Relaxed structures from a DFT study of a C dangling bond (backed by three Si) near the interface of SiO2 on the polar faces of 4H-SiC (model 2)

They can include metastable forms and reference structures, such as a clean host or a free molecule. Learned potentials proposed many of the starting structures, and made any amorphous part.

A reaction's end (C91H9O62Si119, net moment 1 μB), relaxed in HSE06:
281
Lattice="11.0972 0 0 -0.4268 11.089 0 -0.5752 0.4311 25.8088" pbc="T T T"
C 1.591 0.624 0.689
C 9.68 1.314 0.676
C 3.689 2.875 0.721
C 8.818 4.255 0.749
C 5.821 5.073 0.712
C 2.795 5.809 0.741
C 7.074 10.173 0.674
C 4.121 10.984 0.691
C 6.685 2.065 0.784
C 0.702 3.567 0.818
C -0.185 6.505 0.794
C 7.96 7.253 0.787
C 4.965 7.997 0.776
C 1.965 8.738 0.811
C 10.103 9.476 0.795
Si 3.269 1.138 1.348
Si 5.403 3.317 1.335
Si 3.686 9.231 1.33
Si 8.807 10.694 1.312
Si 6.255 0.351 1.359
Si 0.284 1.826 1.355
Si 8.395 2.539 1.362
Si 2.403 4.079 1.394
Si 10.505 4.779 1.419
Si 7.548 5.523 1.357
Si 4.514 6.291 1.364
Si 1.526 7.024 1.403
Si 9.655 7.756 1.392
Si 6.665 8.462 1.381
Si 0.71 9.993 1.358
C 6.249 0.35 3.247
C 3.267 1.113 3.241
C 0.274 1.831 3.247
C 5.4 3.328 3.233
C 3.687 9.25 3.235
C 8.79 10.705 3.22
C 8.39 2.562 3.251
C 2.406 4.063 3.273
C 10.511 4.791 3.291
C 7.529 5.524 3.251
C 4.53 6.273 3.254
C 1.545 7.018 3.281
C 9.661 7.753 3.276
C 6.673 8.486 3.266
C 0.699 9.991 3.251
Si 1.557 0.613 3.88
Si 9.663 1.334 3.869
Si 6.676 2.085 3.864
Si 3.694 2.835 3.879
Si 0.698 3.558 3.894
Si 8.802 4.289 3.887
Si 5.818 5.044 3.874
Si 2.828 5.785 3.893
Si -0.159 6.523 3.899
Si 7.954 7.253 3.882
Si 4.959 8.005 3.869
Si 1.977 8.755 3.872
Si 10.086 9.486 3.866
Si 7.098 10.212 3.873
Si 4.113 10.963 3.871
C 1.554 0.615 5.768
C 9.667 1.344 5.754
C 6.669 2.092 5.751
C 3.688 2.829 5.769
C 0.699 3.562 5.778
C 8.803 4.292 5.768
C 5.815 5.039 5.758
C 2.828 5.779 5.771
C -0.152 6.52 5.775
C 7.955 7.252 5.761
C 4.956 7.999 5.751
C 1.974 8.749 5.757
C 10.091 9.486 5.752
C 7.101 10.223 5.753
C 4.108 10.966 5.756
Si 10.942 0.117 6.396
Si 7.956 0.868 6.374
Si 4.968 1.598 6.397
Si 1.982 2.335 6.409
Si 10.088 3.067 6.403
Si 7.095 3.812 6.4
Si 4.11 4.554 6.405
Si 1.125 5.288 6.412
Si 9.242 6.015 6.387
Si 6.24 6.763 6.377
Si 3.243 7.507 6.38
Si 0.269 8.25 6.393
Si 8.385 8.986 6.37
Si 5.386 9.728 6.37
Si 2.403 10.47 6.397
C 8.385 8.987 8.249
C 7.958 0.884 8.254
C 4.969 1.6 8.294
C 1.98 2.336 8.303
C 10.09 3.071 8.299
C 7.094 3.818 8.298
C 4.107 4.556 8.301
C 1.126 5.288 8.308
C 9.255 6.007 8.265
C 6.241 6.761 8.259
C 3.229 7.501 8.257
C 0.267 8.248 8.287
C 5.384 9.725 8.251
C 2.4 10.47 8.291
C -0.586 11.206 8.292
Si 7.975 7.24 8.833
Si 4.933 7.986 8.84
Si 7.105 10.245 8.825
Si 1.545 0.612 8.923
Si 9.659 1.351 8.921
Si 6.678 2.095 8.922
Si 3.688 2.831 8.928
Si 0.698 3.565 8.934
Si 8.807 4.299 8.924
Si 5.812 5.049 8.926
Si 2.828 5.789 8.935
Si -0.152 6.522 8.924
Si 1.973 8.741 8.909
Si 10.082 9.476 8.906
Si 4.115 10.956 8.901
C 7.984 7.231 10.677
C 4.922 7.973 10.689
C 7.109 10.252 10.666
C 1.539 0.614 10.814
C 9.657 1.348 10.819
C 6.683 2.091 10.822
C 3.688 2.832 10.817
C 0.695 3.571 10.827
C 8.801 4.303 10.82
C 5.807 5.046 10.828
C 2.826 5.795 10.841
C -0.151 6.529 10.824
C 1.981 8.747 10.797
C 10.082 9.472 10.797
C 4.122 10.953 10.787
Si 6.67 8.488 11.098
Si 6.271 0.344 11.4
Si 3.26 1.096 11.417
Si 7.521 5.562 11.415
Si 9.636 7.745 11.421
Si 3.707 9.215 11.403
Si 0.698 9.967 11.431
Si 8.784 10.697 11.402
Si 0.259 1.852 11.467
Si 8.39 2.578 11.481
Si 5.397 3.31 11.468
Si 2.404 4.065 11.466
Si 10.505 4.804 11.451
Si 4.535 6.29 11.469
Si 1.555 7.045 11.476
C 6.665 8.478 12.82
C 6.3 0.312 13.305
C 3.269 1.082 13.296
C 10.492 4.819 13.339
C 7.503 5.597 13.309
C 3.755 9.208 13.304
C 0.701 9.965 13.324
C 8.762 10.662 13.297
C 0.243 1.863 13.388
C 8.402 2.581 13.42
C 5.403 3.287 13.389
C 2.409 4.069 13.364
C 4.544 6.302 13.448
C 1.552 7.085 13.394
C 9.602 7.745 13.351
Si 7.773 7.429 13.837
Si 7.043 9.971 13.818
Si 4.163 10.943 13.835
Si 1.544 0.614 13.909
Si 3.671 2.793 13.95
Si 5.203 8.067 13.857
Si 10.071 9.458 13.876
Si 9.648 1.261 14.002
Si 6.702 2.022 13.981
Si 0.678 3.61 13.989
Si 8.775 4.372 13.96
Si 5.837 5.041 13.951
Si 2.798 5.813 14.027
Si -0.182 6.549 13.953
Si 2.05 8.831 14.007
C 6.679 8.503 15.131
H 1.516 0.61 15.375
O 9.973 9.44 15.508
O 4.259 10.884 15.462
O 9.725 0.911 15.631
O 6.771 1.883 15.609
O 3.586 2.664 15.573
O 0.685 3.879 15.63
O 8.609 4.534 15.598
O 6.007 5.044 15.585
O -0.055 6.421 15.588
O 2.238 9.22 15.641
O 2.499 5.761 15.666
Si 1.008 5.371 16.248
H 6.694 8.516 16.215
Si 7.311 4.832 16.529
Si 3.184 10.26 16.493
Si 9.594 10.636 16.5
Si 3.571 2.019 17.044
O 2.928 0.511 17.138
Si 6.591 2.124 17.195
O 8.325 10.23 17.445
O 7.032 3.625 17.538
O 7.515 6.085 17.501
O -0.256 10.805 17.506
O 5.067 1.895 17.614
O 4.046 9.535 17.637
O 0.841 5.482 17.845
O 2.779 3.061 17.995
O 7.514 1.244 18.147
O 5.805 7.736 18.47
Si 7.921 11.12 18.749
Si 4.5 8.592 18.843
O 0.762 1.804 18.901
Si 6.913 6.647 18.883
Si 0.163 0.355 18.981
O 3.298 7.561 19.068
Si 1.942 2.768 19.345
Si 0.566 5.405 19.44
O 9.723 0.468 19.473
O 8.126 7.444 19.558
O 6.354 5.516 19.927
O 10.13 5.748 19.855
O -0.498 8.33 19.937
O 7.051 10.425 19.905
O 1.11 3.993 19.956
O 0.645 10.624 20.04
O 4.758 9.377 20.237
O 3.802 5.266 20.307
O 1.431 6.437 20.323
Si 9.512 7.185 20.299
O 5.301 0.84 20.352
O 2.937 2.14 20.439
Si 3.007 6.665 20.363
Si 5.683 10.599 20.745
Si 5.242 4.866 20.92
Si 0.182 9.397 20.954
Si 4.368 1.894 21.127
O 5.245 3.26 21.094
O 3.508 7.423 21.692
O 1.398 8.818 21.823
O 9.163 7.39 21.875
O 10.121 9.833 22.002
O 5.984 10.68 22.34
O 5.384 5.444 22.434
O 4.028 1.253 22.578
Si 2.718 8.427 22.661
Si 9.265 8.723 22.793
O 3.52 9.762 23.071
O 7.896 9.362 23.297
Si 6.965 10.637 23.625
Si 3.112 11.223 23.623
O 8.155 0.965 23.784
O 1.498 11.163 23.825
Si 5.5 4.716 23.866
O 7.007 4.19 23.986
O -0.422 1.144 24.108
O 4.568 3.394 24.064
O 2.687 4.952 24.09
O 2.58 7.615 24.051
O 10.036 8.291 24.142
H 0.838 9.198 24.072
O 1.863 2.551 24.165
O 9.342 3.344 24.221
O 8.987 5.956 24.224
O 0.477 6.145 24.228
Si 1.089 1.199 24.64
Si 9.277 1.779 24.619
Si 3.063 3.494 24.687
Si 8.383 4.553 24.718
Si 2.017 6.261 24.712
Si 10.232 6.827 24.777
O 4.149 0.531 25.071
O 5.226 5.771 25.082
O 6.264 10.363 25.06
H 6.104 2.451 25.5
H 0.124 4.023 25.532
H 7.367 7.71 25.5
H 4.42 8.413 25.492
H 1.348 9.153 25.515
H 9.555 9.858 25.514

A reaction's end (C91H7O62Si119, net moment 1 μB), relaxed in HSE06:
279
Lattice="11.0972 0 0 -0.4268 11.089 0 -0.5752 0.4311 25.8088" pbc="T T T"
C 1.587 0.628 0.688
C 9.681 1.32 0.669
C 3.688 2.872 0.713
C 8.818 4.261 0.743
C 5.82 5.073 0.707
C 2.793 5.801 0.736
C 7.073 10.176 0.673
C 4.123 10.988 0.684
C 6.685 2.067 0.779
C 0.702 3.565 0.818
C -0.187 6.509 0.784
C 7.96 7.254 0.782
C 4.969 7.993 0.763
C 10.097 9.475 0.78
C 1.968 8.738 0.933
Si 3.268 1.136 1.345
Si 5.402 3.317 1.329
Si 3.701 9.235 1.312
Si 0.698 10.002 1.338
Si 8.805 10.698 1.303
Si 6.255 0.354 1.358
Si 0.282 1.829 1.354
Si 8.395 2.543 1.354
Si 2.403 4.074 1.391
Si 10.505 4.781 1.412
Si 7.547 5.525 1.353
Si 4.512 6.29 1.356
Si 1.522 7.009 1.393
Si 9.655 7.757 1.387
Si 6.668 8.463 1.376
C 6.249 0.353 3.244
C 3.266 1.112 3.237
C 0.272 1.832 3.245
C 8.39 2.564 3.245
C 5.399 3.328 3.228
C 7.528 5.525 3.247
C 4.529 6.273 3.248
C 3.693 9.251 3.23
C 0.694 9.992 3.245
C 8.789 10.707 3.213
C 2.406 4.06 3.27
C 10.51 4.791 3.286
C 1.543 7.01 3.28
C 9.66 7.753 3.27
C 6.673 8.486 3.26
Si 1.556 0.614 3.876
Si 9.662 1.335 3.864
Si 6.676 2.086 3.86
Si 3.694 2.834 3.876
Si 0.697 3.558 3.89
Si 8.802 4.289 3.882
Si 5.817 5.044 3.869
Si 2.829 5.782 3.89
Si -0.161 6.521 3.896
Si 7.954 7.253 3.877
Si 4.961 8.003 3.864
Si 1.976 8.754 3.856
Si 10.084 9.487 3.861
Si 7.097 10.212 3.868
Si 4.113 10.965 3.867
C 9.666 1.344 5.75
C 6.668 2.092 5.747
C 4.955 7.999 5.747
C 1.974 8.749 5.747
C 10.09 9.486 5.747
C 7.1 10.223 5.748
C 1.554 0.615 5.763
C 3.688 2.828 5.766
C 0.698 3.562 5.775
C 8.803 4.292 5.764
C 5.814 5.039 5.754
C 2.828 5.778 5.767
C -0.153 6.52 5.771
C 7.955 7.252 5.757
C 4.107 10.966 5.752
Si 10.941 0.117 6.392
Si 7.955 0.868 6.37
Si 4.968 1.597 6.394
Si 1.981 2.335 6.405
Si 10.087 3.067 6.399
Si 7.094 3.813 6.396
Si 4.11 4.554 6.402
Si 1.124 5.288 6.408
Si 9.241 6.015 6.384
Si 6.24 6.763 6.373
Si 3.241 7.507 6.374
Si 0.269 8.251 6.387
Si 8.385 8.986 6.366
Si 5.386 9.727 6.366
Si 2.402 10.468 6.391
C 7.958 0.883 8.25
C 8.385 8.986 8.245
C 5.384 9.724 8.247
C 4.969 1.599 8.291
C 1.98 2.336 8.3
C 10.09 3.07 8.296
C 7.094 3.818 8.295
C 4.107 4.556 8.299
C 1.126 5.287 8.305
C 9.254 6.007 8.261
C 6.241 6.76 8.256
C 3.228 7.501 8.252
C 0.267 8.248 8.282
C 2.4 10.469 8.286
C -0.587 11.206 8.288
Si 7.975 7.239 8.83
Si 4.932 7.985 8.836
Si 7.104 10.245 8.821
Si 1.545 0.611 8.92
Si 9.659 1.351 8.917
Si 6.677 2.094 8.919
Si 3.688 2.831 8.925
Si 0.698 3.565 8.931
Si 8.806 4.299 8.921
Si 5.811 5.049 8.923
Si 2.827 5.789 8.932
Si -0.152 6.522 8.921
Si 1.973 8.741 8.905
Si 10.082 9.476 8.902
Si 4.115 10.955 8.898
C 7.983 7.23 10.673
C 4.921 7.972 10.686
C 7.109 10.252 10.662
C 1.539 0.614 10.812
C 9.657 1.348 10.816
C 6.683 2.09 10.82
C 3.687 2.832 10.816
C 0.695 3.57 10.824
C 8.801 4.302 10.817
C 5.807 5.046 10.826
C 2.826 5.794 10.838
C -0.151 6.528 10.821
C 1.981 8.746 10.793
C 10.082 9.471 10.793
C 4.121 10.952 10.784
Si 6.669 8.487 11.094
Si 6.27 0.343 11.398
Si 3.26 1.095 11.416
Si 10.505 4.804 11.449
Si 7.52 5.561 11.412
Si 9.636 7.744 11.417
Si 3.706 9.214 11.4
Si 0.699 9.967 11.428
Si 8.784 10.696 11.398
Si 0.259 1.852 11.465
Si 8.389 2.578 11.478
Si 5.396 3.31 11.467
Si 2.404 4.065 11.465
Si 4.534 6.289 11.467
Si 1.554 7.044 11.474
C 6.665 8.477 12.817
C 6.299 0.311 13.304
C 3.27 1.08 13.296
C 10.492 4.819 13.337
C 7.503 5.597 13.307
C 9.602 7.744 13.347
C 3.755 9.207 13.303
C 0.701 9.964 13.322
C 8.762 10.661 13.292
C 0.243 1.863 13.386
C 8.401 2.581 13.417
C 5.403 3.287 13.388
C 2.408 4.068 13.364
C 4.544 6.301 13.448
C 1.552 7.084 13.393
Si 7.773 7.429 13.833
Si 7.043 9.97 13.815
Si 4.163 10.941 13.837
Si 1.543 0.613 13.907
Si 3.671 2.792 13.949
Si 5.204 8.066 13.855
Si 10.07 9.457 13.87
Si 9.647 1.261 13.997
Si 6.701 2.021 13.978
Si 0.677 3.61 13.989
Si 8.774 4.372 13.959
Si 5.837 5.041 13.951
Si 2.797 5.812 14.028
Si -0.182 6.548 13.951
Si 2.05 8.829 14.007
C 6.679 8.502 15.128
H 1.515 0.609 15.374
O 9.973 9.438 15.502
O 4.263 10.875 15.465
O 9.72 0.91 15.625
O 6.767 1.881 15.606
O 3.589 2.66 15.573
O 0.682 3.88 15.63
O 8.61 4.535 15.597
O 6.01 5.048 15.585
O -0.058 6.421 15.587
O 2.239 9.217 15.641
O 2.496 5.761 15.668
H 6.695 8.515 16.212
Si 1.003 5.371 16.251
Si 7.313 4.833 16.53
Si 3.187 10.253 16.497
Si 9.592 10.635 16.492
Si 3.573 2.016 17.044
O 2.932 0.507 17.139
Si 6.591 2.121 17.192
O 8.326 10.226 17.438
O 7.034 3.622 17.535
O 7.519 6.081 17.51
O -0.255 10.811 17.492
O 5.068 1.892 17.617
O 4.041 9.523 17.647
O 0.832 5.484 17.848
O 2.782 3.061 17.993
O 7.513 1.239 18.142
O 5.793 7.714 18.477
Si 7.923 11.116 18.741
O 0.755 1.815 18.886
Si 6.907 6.631 18.893
Si 4.497 8.582 18.856
Si 0.163 0.362 18.966
O 3.287 7.567 19.105
Si 1.941 2.767 19.341
Si 0.558 5.406 19.446
O 9.724 0.47 19.461
O 8.11 7.429 19.586
O 6.343 5.488 19.923
O 10.124 5.755 19.868
O -0.505 8.339 19.939
O 7.055 10.415 19.895
O 1.114 3.994 19.956
O 0.65 10.631 20.02
O 3.79 5.266 20.321
O 1.416 6.438 20.337
Si 9.508 7.194 20.317
O 4.769 9.361 20.251
O 5.316 0.824 20.389
O 2.933 2.118 20.427
Si 2.992 6.662 20.393
Si 5.702 10.578 20.757
Si 5.231 4.851 20.923
Si 0.174 9.419 20.946
Si 4.354 1.87 21.139
O 5.219 3.246 21.109
O 3.464 7.402 21.742
O 1.372 8.86 21.849
O 9.176 7.419 21.893
O 10.107 9.875 21.979
O 6.038 10.621 22.346
O 5.383 5.441 22.431
O 3.986 1.217 22.579
Si 2.676 8.431 22.686
Si 9.328 8.745 22.819
O 3.528 9.735 23.098
O 7.98 9.368 23.407
Si 7 10.631 23.644
Si 3.09 11.191 23.642
O 8.16 0.979 23.782
Si 5.502 4.716 23.862
O 1.481 11.076 23.887
O 7.013 4.2 23.98
O -0.416 1.161 24.1
O 1.895 2.509 24.149
O 4.576 3.388 24.057
O 2.702 4.954 24.085
O 2.425 7.656 24.078
O 10.207 8.298 24.1
O 9.348 3.369 24.218
O 8.961 6.005 24.231
O 0.447 6.027 24.254
Si 1.094 1.173 24.64
Si 9.284 1.799 24.61
Si 3.069 3.484 24.676
Si 8.385 4.579 24.71
Si 1.986 6.242 24.711
Si 10.252 6.83 24.764
O 4.151 0.545 25.069
O 5.225 5.772 25.078
O 6.255 10.38 25.061
H 6.104 2.449 25.496
H 0.123 4.02 25.533
H 7.367 7.709 25.496
H 4.43 8.408 25.478
H 9.547 9.853 25.499
